According to PET-OMat-S (machine-learned potential), ZnO (space group P42/mnm) has a C44 of 33.67 GPa, a polycrystalline Poisson's ratio ν (Hill average) of 0.367, a longitudinal wave velocity of the polycrystalline aggregate of 5.659 km s⁻¹, an isotropic aggregate V_S of 2.593 km s⁻¹ and a Debye temperature derived from elastic moduli of 370.2 K. In experiments on ZnO (P63mc), the Poisson's ratio is 0.351 (ceramic, 298 K, 0.5% porosity), the longitudinal speed of sound is 6.4 km/s (300 K) and the Debye temperature is 416 K. In experiments on ZnO (wurtzite, P63mc), the transverse speed of sound is 2945 m/s, or 2.945 km/s.
At the PBE level, hexagonal BaVS3 (space group P63/mmc) shows a N(E) within ~0.2 eV of E_F of 0.660 states/eV per atom, a spin polarization ratio near the Fermi energy of 81.69 % and a highest spin magnetic moment among all atomic sites of 0.777 μB.
At the SevenNet-0 (machine-learned potential) level, Au2HgSiTe4 (space group I-42m) shows a C44 of 4.86 GPa, a polycrystalline Poisson's ratio ν (Hill average) of 0.441, a longitudinal wave velocity of the polycrystalline aggregate of 2.647 km s⁻¹, an isotropic aggregate V_S of 0.862 km s⁻¹ and a Debye temperature derived from elastic moduli of 92.00 K.
According to PBE, YInN2 (space group P4/mmm) (+2% uniaxial strain along [110], other dimensions held) has a strain energy of 3.928 meV atom⁻¹ and a uniaxial stress σ (positive in tension) of 4.783 GPa.
At the CHGNet 0.3.0 (machine-learned potential) level, RuNi2Cu2 (space group C2/m) (-1.5% isotropic strain within the (100) plane) shows a mean atomic volume of 11.8 Å3/atom.
According to PBEsol, HfMnPb2Si2 (space group C2/m) has an enthalpy of formation of 0.19 eV per atom.
According to rev-vdW-DF2, In3Ga3S2Se4 (space group Cm) has a mean atomic volume of 26.5 Å3/atom.
According to PBEsol, AuSb2 (space group Fm-3m) (remark: doubtful: the k-mesh, or the interpolation on it, may be too coarse) has a N(E) within ~0.2 eV of E_F of 0.320 states/eV per atom and an avg. Fermi velocity v_F of 11.14 10⁵ m/s.
According to LDA, wurtzite AlAs (+1.5% axial strain in the [1-100] direction) has a static relative permittivity of 11.5. Experimentally, unstrained AlAs (F-43m) has a static permittivity of 10.06 (300 K).
According to PBE+D3, MgO (space group Fm-3m) (at 6 GPa) has a hole effective mass (harmonic mean over directions) of 0.892 mₑ.
At the LDA level, NbPCl (space group R3m) shows a mean atomic volume of 19.9 Å3/atom.
According to HSE06, rock-salt CdS (space group Fm-3m) (initially in the B1 phase) has a calculated band gap of 1.25 eV. Experiment gives CdS (wurtzite, zincblende) a band gap of 2.42 eV (300 K, direct).